Computed values

Formula	Symmetry	Case	Theory	Remark	Result
TaTiNb$_{5}$V$_{5}$	P2/m, #10	-	DFT (PBEsol)	-	calculated band gap 0.0 eV
MnCu4S5	I-4	-	MACE-MPA-0 (machine-learned potential)	-	lowest optical phonon at the zone centre (negative if imaginary) 75.65 cm⁻¹
HfMoSi	P31m	Nb substituting for Mo, 1 in 9	DFT (r2SCAN)	-	density of states within about 0.4 eV of the Fermi level 0.818 states/eV per atom
PtAu$_{4}$Ag	Cmc2$_{1}$, #36	-	v2-sregTM	-	density of states within about 0.4 eV of the Fermi level 0.350 states/eV per atom
In$_{3}$Ga$_{3}$As$_{2}$Sb$_{4}$	Pmm2, #25	silicon-for-gallium substitution (Si$_{Ga}$) (site 1 of 3), on 1 of 6 sublattice sites	mBEEF	doubtful: it includes the strain energy of another functional's geometry	substitution energy 1.3 eV
A15 Ta$_{3}$Au	Pm$\bar{3}$n, #223	-	rMS-RPBEl	-	density of states within about 0.4 eV of the Fermi level 1.109 states/eV per atom
MgHg$_{3}$Te$_{4}$	R3m, #160	(11$\bar{2}$0) face, 6.9 Å thick	hybrid DFT (HSE06)	-	electron affinity 3.8 eV
TaNb$_{2}$VN$_{4}$	P$\bar{6}$m2, #187	titanium-for-vanadium substitution (Ti$_{V}$), on 1 of 4 sublattice sites	MS-PBEl	doubtful: it includes the strain energy of another functional's geometry	substitution energy -0.9 eV
CsAuCdTe$_{2}$	C2/m, #12	-	hybrid DFT (HSE06)	-	calculated widest gap near the Fermi level 2.557 eV; calculated gap between filled and empty levels 2.557 eV
Ga$_{2}$Sn$_{2}$Bi	I4/mmm, #139	-	DFT (r2SCAN)	-	energy of formation 0.2 eV/atom
ScZrIrAg	F$\bar{4}$3m, #216	neutral vacancy on the silver sublattice (V$_{Ag}$), 32-atom cell, μ$_{i}$ = μ$_{i}$(pure element)	DFT (r2SCAN)	-	defect formation energy 0.1 eV
Cs2SnHgBr6	Fm-3m	neutral Sn vacancy, 40-atom cell	DFT (PBEsol)	-	largest spin moment on one atom 0.000 μB